DFT results

Within r2SCAN with HSE06 band edges, antimony incorporated on the tellurium sublattice (Sb_Te) in Ba1 Ge1 O6 Te1 (P312) (remark: further charges may be stable) is found to have a zero-phonon energy for electron capture at a centre of charge 0 of 3.19 eV, a reorganization energy for electron capture by the q = 0 defect of 1.64 eV, an avg. phonon energy (e⁻ capture at q = 0) of 62 meV, a lower-bound estimate of the Huang–Rhys parameter S for electron trapping in charge state 0 of 26.6, a classical electron capture barrier ΔE_b (initial charge 0) of 0.36 eV and a luminescence peak if a centre of charge 0 captures an electron radiatively of 1.54 eV.
Within r2SCAN with HSE06 band edges, Be on B's site in KBOF2 (P21/c) (site 4e at 0.08 0.15 0.18) is found to have a zero-phonon energy for electron capture at a centre of charge 0 of 5.87 eV, a reorganization energy for electron capture by the q = 0 defect of 2.16 eV, an avg. phonon energy (e⁻ capture at q = 0) of 88 meV, a lower-bound estimate of the Huang–Rhys parameter S for electron trapping in charge state 0 of 24.7, a classical electron capture barrier ΔE_b (initial charge 0) of 1.59 eV and a luminescence peak if a centre of charge 0 captures an electron radiatively of 3.71 eV.
Fluorine incorporated on the oxygen sublattice (F_O) in two-layer pseudowollastonite (calcium metasilicate) (site 8f at 0.23 0.4 0.39) was studied in r2SCAN with HSE06 band edges, where its 0–0 transition energy for hole capture starting from charge state -1 equals 4.49 eV, its lattice relaxation energy for hole capture by the -1 charge state equals 2.14 eV, its mean energy of the phonons coupled to hole capture by a centre of charge -1 equals 61 meV, its HR factor S, lower limit (h⁺ capture, charge state -1) equals 35.1, its classical barrier ΔE_b for non-radiative hole capture in the -1 charge state equals 0.64 eV and its PL peak position for radiative hole capture by the -1 charge state equals 2.35 eV.
Within r2SCAN+rVV10 with HSE06 band edges, fluorine incorporated on the tellurium sublattice (F_Te) in Be1 Te4 Zn3 (I-42m) is found to have a 0–0 transition energy for hole capture starting from charge state 0 of 1.70 eV, a lattice relaxation energy for hole capture by the 0 charge state of 0.95 eV, a mean energy of the phonons coupled to hole capture by a centre of charge 0 of 17 meV, a HR factor S, lower limit (h⁺ capture, charge state 0) of 56.2, a classical barrier ΔE_b for non-radiative hole capture in the 0 charge state of 0.15 eV and a PL peak position for radiative hole capture by the 0 charge state of 0.75 eV.